clean GaAs(110), reaction SiH4(g) → SiH3* + H* (dissociative adsorption; SiH3 goes to the As atom and H to the Ga atom) at two top atoms that face each other across a trough (bare Ga and bare As), 1.35 nm² cell; r2SCAN+rVV10; Bader net atomic charge on the reacting Ga atom, transition state 0.82 e; Bader net atomic charge on the reacting As atom, transition state -0.92 e; Bader net atomic charge on the reacting Si atom, transition state 2.53 e; Bader net atomic charge on the reacting H atom, transition state -0.45 e